α-cristobalite SiO2(101) with 4.9 single silanols per nm², band of the Hf-O stretch of OH bonded to Hf (the higher in wavenumber of 2 such; one mode per cell) at the reacting site after the step Hf-O-H* + SiCl4 → Hf-O-SiCl3* + HCl (earlier: HfCl4 binds at O-H and loses Cl as HCl, then H2O replaces the grafted group's Cl with OH, releasing HCl (three times)), 1.6 nm² cell
functional: DFT (PBEsol)
remark: such values missed their lab check in r2SCAN+rVV10; the product may have lower forms
harmonic frequency: 624 cm-1

4H-SiC (P63mc), C on Si's site next to interstitial H, 4H polytype, charge -1, Cs symmetry, local vibrational mode: the 3rd highest of 3, a bend or wag of H across its bond to C
functional: DFT (r2SCAN)
harmonic vibrational frequency: 1357 cm-1
harmonic wavenumber with deuterium substituted for the hydrogen atom of the defect: 1013 cm-1
harmonic LVM frequency (defect carbon as ¹³C instead of ¹²C): 1356 cm-1
ω_harm (¹²C → ¹³C at one C 1.63 Å from defect C): 1355 cm-1